First-principles data

[DFT-r2SCAN] α-zinc metaphosphate in C2/c, no. 15: centre of the most intense infrared absorption band = 885 1/cm, IIR of the strongest band = 1509 km/mol, infrared intensity sum = 6690 km/mol, wavenumber of the highest-lying longitudinal polar phonon = 1339 1/cm
[r2SCAN+rVV10 and r2SCAN] Al2BaTe4 in P4/nbm, no. 125: centre of the most intense infrared absorption band = 286 1/cm, IIR of the strongest band = 944 km/mol, infrared intensity sum = 1822 km/mol, wavenumber of the highest-lying longitudinal polar phonon = 367 1/cm
[DFT-r2SCAN] Zn2SiO4 (zinc orthosilicate) in I-42d, no. 122: centre of the most intense infrared absorption band = 894 1/cm, IIR of the strongest band = 1379 km/mol, infrared intensity sum = 4128 km/mol, wavenumber of the highest-lying longitudinal polar phonon = 991 1/cm
[DFT-r2SCAN] V5CdRb4O15Cl in P4, no. 75: centre of the most intense infrared absorption band = 685 1/cm, IIR of the strongest band = 8499 km/mol, infrared intensity sum = 23352 km/mol, wavenumber of the highest-lying longitudinal polar phonon = 1052 1/cm
[r2SCAN and HSE06] Ga-1212 (GaCu2YSr2O7): centre of the most intense infrared absorption band = 609 1/cm, IIR of the strongest band = 962 km/mol, infrared intensity sum = 8062 km/mol, wavenumber of the highest-lying longitudinal polar phonon = 713 1/cm
[DFT-r2SCAN] GaScMgS4 in Pnma, no. 62: centre of the most intense infrared absorption band = 245 1/cm, IIR of the strongest band = 721 km/mol, infrared intensity sum = 3708 km/mol, wavenumber of the highest-lying longitudinal polar phonon = 433 1/cm
[DFT-r2SCAN] MoMg3O6 in R3, no. 146: centre of the most intense infrared absorption band = 492 1/cm, IIR of the strongest band = 1780 km/mol, infrared intensity sum = 10061 km/mol, wavenumber of the highest-lying longitudinal polar phonon = 811 1/cm
[r2SCAN+U and HSE06] VZnO3 in P-1, no. 2: centre of the most intense infrared absorption band = 555 1/cm, IIR of the strongest band = 728 km/mol, infrared intensity sum = 5140 km/mol, wavenumber of the highest-lying longitudinal polar phonon = 856 1/cm
[DFT-r2SCAN] Cd2P3I in C2/c: centre of the most intense infrared absorption band = 257 1/cm, IIR of the strongest band = 116 km/mol, infrared intensity sum = 741 km/mol, wavenumber of the highest-lying longitudinal polar phonon = 438 1/cm
[r2SCAN+U and HSE06] NiP2TeO8 in P-1: centre of the most intense infrared absorption band = 1074 1/cm, IIR of the strongest band = 1010 km/mol, infrared intensity sum = 9941 km/mol, wavenumber of the highest-lying longitudinal polar phonon = 1275 1/cm
[r2SCAN+U and HSE06] RuFeBa4O8 in Cmmm, no. 65: centre of the most intense infrared absorption band = 190 1/cm, IIR of the strongest band = 2925 km/mol, infrared intensity sum = 15850 km/mol, wavenumber of the highest-lying longitudinal polar phonon = 640 1/cm
[r2SCAN+rVV10 and r2SCAN] CsYZnSe3 in Cmcm: centre of the most intense infrared absorption band = 148 1/cm, IIR of the strongest band = 466 km/mol, infrared intensity sum = 1163 km/mol, wavenumber of the highest-lying longitudinal polar phonon = 250 1/cm
[DFT-r2SCAN] Al3Sr3N5 in P-1, no. 2: centre of the most intense infrared absorption band = 581 1/cm, IIR of the strongest band = 2155 km/mol, infrared intensity sum = 10862 km/mol, wavenumber of the highest-lying longitudinal polar phonon = 818 1/cm
[DFT-r2SCAN] MgPbF6 in R-3, no. 148: centre of the most intense infrared absorption band = 519 1/cm, IIR of the strongest band = 673 km/mol, infrared intensity sum = 1953 km/mol, wavenumber of the highest-lying longitudinal polar phonon = 607 1/cm
[DFT-r2SCAN] Co2NbScSb2 in Pmn2_1, no. 31: centre of the most intense infrared absorption band = 255 1/cm, IIR of the strongest band = 775 km/mol, infrared intensity sum = 3569 km/mol, wavenumber of the highest-lying longitudinal polar phonon = 313 1/cm
[r2SCAN+U and HSE06] Mn(AsF6)2 (manganese(II) hexafluoroarsenate) in I-42d, no. 122: centre of the most intense infrared absorption band = 595 1/cm, IIR of the strongest band = 791 km/mol, infrared intensity sum = 3277 km/mol, wavenumber of the highest-lying longitudinal polar phonon = 778 1/cm
[r2SCAN and HSE06] Cr2BaS4 in Pmmn, no. 59: centre of the most intense infrared absorption band = 300 1/cm, IIR of the strongest band = 433 km/mol, infrared intensity sum = 2330 km/mol, wavenumber of the highest-lying longitudinal polar phonon = 374 1/cm
[r2SCAN and PBEsol+U] CrN (chromium(III) nitride) in P6_3/mmc, no. 194: centre of the most intense infrared absorption band = 376 1/cm, IIR of the strongest band = 1663 km/mol, infrared intensity sum = 2669 km/mol, wavenumber of the highest-lying longitudinal polar phonon = 653 1/cm
[r2SCAN+U and HSE06] FeTa3(PO4)6 in R3: centre of the most intense infrared absorption band = 935 1/cm, IIR of the strongest band = 12190 km/mol, infrared intensity sum = 48705 km/mol, wavenumber of the highest-lying longitudinal polar phonon = 1304 1/cm
[DFT-r2SCAN] hexagonal terbium trihydroxide: centre of the most intense infrared absorption band = 146 1/cm, IIR of the strongest band = 1317 km/mol, infrared intensity sum = 2975 km/mol, wavenumber of the highest-lying longitudinal polar phonon = 3804 1/cm
[r2SCAN and HSE06] Gd3MgAlS7 in P63: centre of the most intense infrared absorption band = 251 1/cm, IIR of the strongest band = 999 km/mol, infrared intensity sum = 6045 km/mol, wavenumber of the highest-lying longitudinal polar phonon = 496 1/cm
[r2SCAN and HSE06] CuSrAs2O7 in P2_1/c, no. 14: centre of the most intense infrared absorption band = 814 1/cm, IIR of the strongest band = 582 km/mol, infrared intensity sum = 5728 km/mol, wavenumber of the highest-lying longitudinal polar phonon = 932 1/cm
[DFT-r2SCAN] Ba2TiO4 (dibarium titanate) in P2_1/c, no. 14: centre of the most intense infrared absorption band = 701 1/cm, IIR of the strongest band = 1110 km/mol, infrared intensity sum = 5123 km/mol, wavenumber of the highest-lying longitudinal polar phonon = 822 1/cm
[r2SCAN and HSE06] WZn2CuO6 in P1, no. 1: centre of the most intense infrared absorption band = 510 1/cm, IIR of the strongest band = 1000 km/mol, infrared intensity sum = 10078 km/mol, wavenumber of the highest-lying longitudinal polar phonon = 867 1/cm